{"compound": "H-terminated Ge(001)-(2×1) except at the reaction site", "system": "reaction Si(SiH3)4(g) → Si(SiH3)3* + SiH3* (dissociative adsorption) at the two atoms of one dimer (bare Ge and bare Ge), 2.56 nm² cell", "method": "r²SCAN+rVV10", "TS bond distance Si-Ge, shorter of the two bonds formed in the reaction [angstrom]": 2.55, "distance between Si and Ge at the transition state, the longer of two bonds the reaction forms [angstrom]": 3.03, "R(Si-Si) in the transition-state geometry, bond broken [angstrom]": 2.50, "lower bound on the TS imaginary frequency [cm^-1]": 181}